Simulation summary

At the optB88-vdW level, CdY2ScN (P4/mmm, No. 123) shows an average DOS within approximately ±0.2 eV of the Fermi level of 0.743 states/eV per atom.
At the HSE06 level, SrGa6 (P4/mmm, No. 123) shows an average DOS within approximately ±0.2 eV of the Fermi level of 0.285 states/eV per atom.
At the LDA level, antiperovskite Mn3InN (Pm-3m, No. 221) shows an average DOS within approximately ±0.2 eV of the Fermi level of 0.821 states/eV per atom, a DOS spin polarization near E_F of -19.23 % and a highest spin moment of any atom of 0.955 μ_B.
According to HSE06, MoAlN2 (P3m1, No. 156) has an average DOS within approximately ±0.2 eV of the Fermi level of 0.601 states/eV per atom and a Fermi velocity averaged over the Fermi surface of 2.864 10⁵ m/s.
According to rev-vdW-DF2, Zr2GeN (P63/mmc, No. 194) has an average DOS within approximately ±0.2 eV of the Fermi level of 0.422 states/eV per atom.
According to PBEsol, Ta2InC (R3m, No. 160) has an average DOS within approximately ±0.2 eV of the Fermi level of 0.389 states/eV per atom and a Fermi velocity averaged over the Fermi surface of 5.011 10⁵ m/s.
At the HSE03 level, CaCuGeSi2 (I4mm, No. 107) (using the CaPtGeSi2 cell parameters) shows an average DOS within approximately ±0.2 eV of the Fermi level of 0.189 states/eV per atom.
According to HSE06, ordered LaSn0.25Ge0.75 (Cm, No. 8) has an average DOS within approximately ±0.2 eV of the Fermi level of 0.589 states/eV per atom.
According to LDA, Sn2Cd3SSe4 (R3m, No. 160) has an average DOS within approximately ±0.2 eV of the Fermi level of 0.100 states/eV per atom.
According to AM05, TaWMo2As4 (Pmm2, No. 25) has an average DOS within approximately ±0.2 eV of the Fermi level of 0.523 states/eV per atom.
According to HSE06, Zr4PdAu (Cmmm) has an average DOS within approximately ±0.2 eV of the Fermi level of 0.417 states/eV per atom, a Hill-averaged shear modulus G_H of 54.04 GPa, a VRH-averaged elastic modulus E of 142.2 GPa, a Poisson's ratio (Voigt–Reuss–Hill average) of 0.316, a polycrystalline longitudinal sound velocity of 4.723 km s⁻¹ and a transverse elastic wave velocity in the polycrystal of 2.452 km s⁻¹.
At the rVV10 level, AgSb (I41/amd, No. 141) shows an average DOS within approximately ±0.2 eV of the Fermi level of 0.448 states/eV per atom.
At the MS2 level, MgYZn4 (P6/mmm, No. 191) shows an average DOS within approximately ±0.2 eV of the Fermi level of 0.497 states/eV per atom.
At the r²SCAN+SOC level, LaScPt2Zn (I-4m2, No. 119) (under biaxial strain of -1.5% in the (001) plane) shows an average DOS within approximately ±0.2 eV of the Fermi level of 0.610 states/eV per atom, an energy relative to the unstrained structure of 3.789 meV/atom and a half-trace of the in-plane stress tensor (compression negative) of -2.074 GPa.
According to PBEsol, CaYB4 (P6/mmm, No. 191) (using the CaScB4 cell parameters) has an average DOS within approximately ±0.2 eV of the Fermi level of 0.289 states/eV per atom, a polarization-averaged intraband plasma energy of 3.805 eV, an ω_p (basal plane) of 4.530 eV, an intraband plasma energy for polarisation parallel to the c axis of 1.548 eV, an orientation-averaged ρλ product of 17.66 10⁻¹⁶ Ω m² and a resistivity–mean free path product in the basal plane of 12.61 10⁻¹⁶ Ω m².
At the LDA level, V2Sn (I4/mmm) (+2% biaxial strain in the (100) plane) shows an average DOS within approximately ±0.2 eV of the Fermi level of 0.609 states/eV per atom, a Fermi velocity averaged over the Fermi surface of 3.598 10⁵ m/s, an energy relative to the unstrained structure of 9.911 meV/atom and a half-trace of the in-plane stress tensor (compression negative) of 5.242 GPa.